Q: What does HSE06 give for NaBC [P63/mmc, hexagonal]?
A: The calculated lowest direct bandgap is 1.819 eV.